Calculated properties

1. indium antimonide [Pbam, orthorhombic]: r²SCAN+rVV10 formation energy -0.2 eV/atom; vs measured: InSb (zincblende, F-43m): formation enthalpy = -29.3 kJ/mol (298 K)